DFT results

Q: What does r2SCAN+SOC give for electron carriers in MgSr2BaSi2O8 (P-3m1, trigonal)?
A: The S (300 K, doping 1e+18 cm⁻³) is -385 μV K⁻¹, the S (300 K, doping 1e+19 cm⁻³) is -196 μV K⁻¹ and the S (300 K, doping 1e+20 cm⁻³) is -60 μV K⁻¹.

Task: estimate the r2SCAN meta-GGA result for half-Heusler NiLuSb (F-43m, cubic) (remark: signs depend on the cell's orientation).
Answer: e14 0.32 C/m2

Q: What does r2SCAN meta-GGA give for urusovite (CuAlO5As) (temperature: 300 K)?
A: The cubic anharmonic force as a percentage of the harmonic force at classical thermal displacements is 15, the four-phonon share of heat-carrying phonon scattering in per cent is 10 and the percentage contribution of tunneling to thermal conductivity is 6.

Task: estimate the HSE06+SOC result for hole-type charge carriers in AuN2Te (P-1, triclinic).
Answer: S (600 K, doping 1e+18 cm⁻³) 595 μV K⁻¹, S (600 K, doping 1e+19 cm⁻³) 397 μV K⁻¹, S (600 K, doping 1e+20 cm⁻³) 200 μV K⁻¹ and S (600 K, doping 1e+21 cm⁻³) 43 μV K⁻¹

Task: estimate the r2SCAN and HSE06 result for Rb2RhF6 (P-3m1).
Answer: position of the strongest infrared absorption band 577 cm-1, infrared intensity I_IR of the strongest IR-active phonon 868 km/mol, total IR intensity 1546 km/mol and frequency of the highest polar LO mode 631 cm-1

Task: estimate the r2SCAN+SOC result for holes in HgGeS (P3m1) (remark: The undoped crystal's own electrons and holes change the coefficient by 10 μV/K or more up to 10¹⁸ per cm³ at 600 K and up to 10¹⁹ at 900 K, and the second set's often at heavier doping and lower temperature too. Those values hang on the gap, and on giving electrons and holes the same relaxation time. r2SCAN usually makes a gap too narrow. HSE06 gives these bands a gap of 0.94 eV).
Answer: highest power factor normalised by the relaxation time at 300 K 22 ×10¹⁰ W/(m K² s), highest power factor normalised by the relaxation time at 600 K 64 ×10¹⁰ W/(m K² s) and highest power factor normalised by the relaxation time at 900 K 120 ×10¹⁰ W/(m K² s)

Q: What does r2SCAN+SOC give for CdAg2GeTeSe3 (Cm, monoclinic) (remark: The undoped crystal's own electrons and holes change the coefficient by 10 μV/K or more up to 10¹⁸ per cm³ at 300 K, up to 10¹⁹ at 600 K and up to 10²⁰ at 900 K, and the second set's often at heavier doping and lower temperature too. Those values, of which some even have their sign reversed, hang on the gap, and on giving electrons and holes the same relaxation time. r2SCAN usually makes a gap too narrow. HSE06 gives these bands a gap of 0.65 eV)?
A: The relaxation-time-normalized electrical conductivity of the undoped crystal along its most conductive axis at 300 K is 0.058 ×10¹⁸ per Ω m s, the relaxation-time-normalized electrical conductivity of the undoped crystal along its most conductive axis at 600 K is 0.75 ×10¹⁸ per Ω m s, the relaxation-time-normalized electrical conductivity of the undoped crystal along its most conductive axis at 900 K is 2.1 ×10¹⁸ per Ω m s, the second-highest principal conductivity over scattering time at 300 K without doping is 0.036 ×10¹⁸ per Ω m s, the second-highest principal conductivity over scattering time at 600 K without doping is 0.48 ×10¹⁸ per Ω m s and the second-highest principal conductivity over scattering time at 900 K without doping is 1.4 ×10¹⁸ per Ω m s.

Task: estimate the HSE06+SOC result for ZrHfCa2N4 (P2/m, monoclinic).
Answer: n_i at 900 K 1.2e+16 per cm³